First-principles data

r2SCAN run on Ni3Ag2CuO6 (C2/m) (remark: doubtful: the cell and its end members may not have kept one structure) finished: E_mix (ref. CuNiO2 and AgNiO2, both C2/m) = 3.088 meV per atom